At the r2SCAN+rVV10 level, a sheet of vanadium(III) oxide chloride (isotropic in-plane strain of -2%) shows an ionisation energy of 5.7 eV.
According to PBE+SOC, a sheet of MoSSe (isotropic in-plane strain of -1%) (remark: doubtful) has an ionisation energy of 5.1 eV.
According to HSE06, a sheet of GST-124 (remark: doubtful) has an ionisation energy of 4.8 eV.
According to r2SCAN+rVV10, a sheet of Sn3Se5S (remark: doubtful) has an ionisation energy of 6.3 eV.
At the LAK level, a sheet of Hf4S3Te3Se2 shows an ionisation energy of 4.9 eV.
According to LDA, a sheet of boron nitride (isotropic in-plane strain of +0.75%) has an ionisation energy of 6.2 eV.
According to HSE06@PBE, a sheet of molybdenum(IV) selenide (using the MoS2 cell parameters) has an ionisation energy of 5.3 eV.
At the PBEsol level, a sheet of BiAgPCl (isotropic in-plane strain of +2%) (remark: doubtful) shows an ionisation energy of 4.1 eV.
At the HSE06 level, a sheet of Sb2SeS2 shows an ionisation energy of 6.0 eV.
At the PBEsol level, a sheet of HgPSeS2 shows an ionisation energy of 5.9 eV.
According to PBE, a sheet of WSSe (+3.2% biaxial strain in its plane) (remark: doubtful) has an ionisation energy of 4.9 eV.
At the PBEsol level, a sheet of Sb2AsPO8 (remark: doubtful) shows an ionisation energy of 6.6 eV.